First-principles data

Compound & System & Theory & Remark & Result \\
\hline
silanol-terminated SiO$_{2}$ (α-cristobalite, (101) face) with 4.9 single ≡Si–OH sites per nm² & Ga atom (in CH4GaO; bonded to O and C, and to 2 O of the surface) of the adsorbed product of the step O-GaMe2* + H2O → O-GaMe(OH)* + CH4 (earlier: GaMe3 binds at O-H and loses Me as CH4), coverage 0.61 per nm² & r²SCAN ΔSCF on r²SCAN+rVV10 geometries & not checked against measurements; the product may have lower forms & Ga 2p3/2 CLS (ref. Ga bound to 3 C in GaMe3 gas) 0.49 eV; initial-state part of the Ga 2p3/2 shift (relative to Ga bonded to 3 C in gaseous GaMe3) 0.69 eV; final-state (screening) part of the Ga 2p3/2 shift (relative to Ga bonded to 3 C in gaseous GaMe3) -0.20 eV \\
β-Si$_{3}$N$_{4}$(0001) surface with 6.0 NH$_{2}$ and 6.0 NH groups per nm² & Ga atom (in CH5GaN; bonded to N and C, and to 2 N of the surface) of the adsorbed product of the step N-GaMe2* + NH3 → N-GaMe(NH2)* + CH4 (earlier: GaMe3 binds at N-H and loses Me as CH4), coverage 0.67 per nm² & r²SCAN ΔSCF on r²SCAN+rVV10 geometries & not checked against measurements; the product may have lower forms & Ga 2p3/2 CLS (ref. Ga bound to 3 C in GaMe3 gas) -2.42 eV; initial-state part of the Ga 2p3/2 shift (relative to Ga bonded to 3 C in gaseous GaMe3) -1.19 eV; final-state (screening) part of the Ga 2p3/2 shift (relative to Ga bonded to 3 C in gaseous GaMe3) -1.23 eV \\
beta-Ga$_{2}$O$_{3}$ (010) (clean surface) & surface Ga atom (bonded to 3 O, and to N of the adsorbate; 0.1 Å below the adsorbate-free surface's top heavy atom) beside the adsorbed product of the step SiMe3(NMe2) → SiMe3* + NMe2*, coverage 0.73 per nm² & PBEsol ΔSCF on r²SCAN+rVV10 geometries & its lab check passed, but had no case like this; the surface is metastable, as it has a lower form; the product may have lower forms & Ga 2p3/2 BE shift from the substrate signal -0.20 eV \\
a-InGaZnO$_{4}$ (6.9 OH/nm²) & surface Ga atom (bonded to 5 O; 4.4 Å below the adsorbate-free surface's top heavy atom) beside intact adsorbed TiCl4, coverage 0.86 per nm² & r²SCAN ΔSCF on r²SCAN+rVV10 geometries & its lab check passed, but had no case like this; one small patch, and a learned potential made the glass; the surface is metastable, as it has a lower form; a bond of the surface opens & Ga 2p3/2 BE shift from the substrate signal 0.39 eV; initial-state component of the Ga 2p3/2 binding energy shift with respect to the substrate line 0.25 eV; screening component of the substrate-referenced gallium 2p3/2 binding-energy shift 0.14 eV \\
Mo(110) surface with a 1/2 ML (2×1) oxygen overlayer in threefold sites & Ga atom (bonded to 3 C, and to O of the surface) of intact adsorbed GaMe3, coverage 0.89 per nm² & PBEsol ΔSCF on r²SCAN+rVV10 geometries & not checked against measurements; at best metastable, as a reacted form is lower & core-level Ga 2p3/2 binding-energy shift (relative to Ga bonded to 3 C in gaseous GaMe3, after adding the adsorbate-free surface's work function) -1.46 eV \\
GaN(10-10), with one NH2 on each top Ga and one H on each top N & surface Ga atom (bonded to 4 N; 2.7 Å below the surface's top heavy atom; one of 6 alike) & HSE06 ΔSCF on r²SCAN+rVV10 geometries & its lab check passed, but had no case like this & Ga 2p3/2 BE shift from the substrate signal 0.23 eV \\
bare GaAs(110) & surface Ga atom (bonded to 3 As, and to O of the adsorbate; 0.5 Å below the adsorbate-free surface's top heavy atom; one of 2 alike) beside the adsorbed product of the step MoO2Cl2 → MoO2Cl* + Cl*, coverage 0.74 per nm² & r²SCAN ΔSCF on r²SCAN+rVV10 geometries & its lab check passed, but had no case like this; the product may have lower forms & Ga 2p3/2 BE shift from the substrate signal 0.08 eV; initial-state component of the Ga 2p3/2 binding energy shift with respect to the substrate line -0.20 eV; screening component of the substrate-referenced gallium 2p3/2 binding-energy shift 0.28 eV \\
hydroxylated m-HfO$_{2}$($\bar{1}$11) slab with 2.3 singly coordinated and 2.3 bridge-bonded OH groups per nm² of surface & Ga atom (bonded to 3 C, and to O of the surface) of intact adsorbed GaEt3, coverage 0.76 per nm² & PBEsol ΔSCF on r²SCAN+rVV10 geometries & not checked against measurements & core-level Ga 2p3/2 binding-energy shift (relative to Ga bonded to 3 C in gaseous GaEt3) -1.82 eV \\
gaseous tris(dimethylamido)gallium (Ga(NMe2)3) & Ga atom (bonded to 3 N), isolated molecule & r²SCAN ΔSCF on r²SCAN+rVV10 geometries & its lab check passed, but lacked some of these elements & Ga 2p3/2 CLS (ref. Ga bound to 3 C in GaMe3 gas) -0.55 eV; initial-state part of the Ga 2p3/2 shift (relative to Ga bonded to 3 C in gaseous GaMe3) -0.25 eV; final-state (screening) part of the Ga 2p3/2 shift (relative to Ga bonded to 3 C in gaseous GaMe3) -0.30 eV \\
gaseous isopropoxodimethylgallium (GaMe2(OiPr)) & Ga atom (bonded to O and 2 C), isolated molecule & HSE06 ΔSCF on r²SCAN+rVV10 geometries & its lab check passed, but lacked some of these elements & Ga 2p3/2 CLS (ref. Ga bound to 3 C in GaMe3 gas) 0.20 eV \\
clean (110) surface of In$_{0.5}$Ga$_{0.5}$As & surface Ga atom (bonded to 3 As; 0.8 Å below the surface's top heavy atom; one of 3 alike) & PBEsol ΔSCF on r²SCAN+rVV10 geometries & its lab check passed, but had no case like this; the alloy is an ordered stand-in & Ga 2p3/2 BE shift from the substrate signal 0.19 eV \\
clean (110) surface of RuAl & Ga atom (in CH3Ga; bonded to C, and to 2 Ru of the surface) of reacted GaMe3 (split into CH3Ga (on Ru), CH3 (on Ru) and CH3 (on Al and Ru)), coverage 1.00 per nm² & r²SCAN ΔSCF on r²SCAN+rVV10 geometries & not checked against measurements; other products may be lower & core-level Ga 2p3/2 binding-energy shift (relative to Ga bonded to 3 C in gaseous GaMe3, after adding the adsorbate-free surface's work function) -2.27 eV; initial-state part of the Ga 2p3/2 shift (relative to Ga bonded to 3 C in gaseous GaMe3, after adding the adsorbate-free surface's work function) 1.01 eV; final-state (screening) part of the Ga 2p3/2 shift (relative to Ga bonded to 3 C in gaseous GaMe3, after adding the adsorbate-free surface's work function) -3.28 eV \\
hydroxylated wurtzite ZnO(0001) (5.6 bridging OH/nm²) & Ga atom (in C2H6Ga; bonded to 2 C, and to 2 O of the surface) of reacted GaMe3 (split into C2H6Ga (on O) and CH3 (on Zn)), coverage 0.92 per nm² & HSE06 ΔSCF on r²SCAN+rVV10 geometries & not checked against measurements; the slab has an unscreened polarization field; other products may be lower & Ga 2p3/2 CLS (ref. Ga bound to 3 C in GaMe3 gas) -2.76 eV \\
clean Ir(111) & Ga atom (in C2H6Ga; bonded to 2 C, and to 3 Ir of the surface) of the adsorbed product of the step GaMe3 → GaMe2* + Me*, coverage 0.98 per nm² & PBEsol ΔSCF on r²SCAN+rVV10 geometries & not checked against measurements; the product may have lower forms & core-level Ga 2p3/2 binding-energy shift (relative to Ga bonded to 3 C in gaseous GaMe3, after adding the adsorbate-free surface's work function) -1.54 eV \\
gaseous tris(tert-butyl)gallium (Ga(tBu)3) & Ga atom (bonded to 3 C), isolated molecule & HSE06 ΔSCF on r²SCAN+rVV10 geometries & its lab check passed, but lacked some of these elements & Ga 2p3/2 CLS (ref. Ga bound to 3 C in GaMe3 gas) -0.67 eV \\
AlN(0001), with NH2 on three in four of the top Al atoms and NH3 on the rest & Ga atom (bonded to 3 C, and to N of the surface) of intact adsorbed GaMe3, coverage 1.00 per nm² & HSE06 ΔSCF on r²SCAN+rVV10 geometries & not checked against measurements; the slab has an unscreened polarization field & Ga 2p3/2 CLS (ref. Ga bound to 3 C in GaMe3 gas) -2.72 eV \\